Computed values

PBE predicts that orthorhombic PtZrSi [Pnma, no. 62] has a ΔHf of -1.2 eV/atom.
PBE+D3(BJ) predicts that a two-dimensional structure of trigonal ZrHf2S6 [P-31m, no. 162] (1 layer) has a ΔHf of -1.6 eV/atom.
PET-OMat-S (machine-learned potential) predicts that rhombohedral Pd2Co5 [R-3m, no. 166] has a ΔHf of 0.1 eV/atom.
PET-OMAD-S (machine-learned potential) gives a two-dimensional structure of Y4C4IBr3 a ΔHf of -1.1 eV/atom.
optB88-vdW predicts that orthorhombic SnSiGe2O8 [Immm, no. 71] has a ΔHf of -2.0 eV/atom.
PBEsol gives Zn3HgS2Te2 [P3m1] a ΔHf of -0.4 eV/atom.
Measurements on ZnO (P63mc) find a formation enthalpy of -1.8 eV/atom (hexagonal, 293 K). PW91 predicts that B4 zinc oxide has a ΔHf of -1.5 eV/atom.
When SrZrO3 (Pnma) is measured, the formation enthalpy is -1767.3 kJ/mol (298 K). PBE gives orthorhombic strontium zirconate [Imma, no. 74] a ΔHf of -3.3 eV/atom.
PET-OMAD-S (machine-learned potential) predicts that ScGa3N4 [Pm-3m] has a ΔHf of -0.6 eV/atom.
SevenNet-0 (machine-learned potential) predicts that SbGaSe2Te [R3m] (remark: doubtful: it includes the strain energy of another functional's geometry) has a ΔHf of -0.3 eV/atom.
PBE gives trigonal NiCuSeS [P3m1, no. 156] (remark: doubtful: it includes the strain energy of another functional's geometry) a ΔHf of -0.1 eV/atom.
PBE gives orthorhombic InAlSc4N6 [Cmmm, no. 65] a ΔHf of -1.3 eV/atom.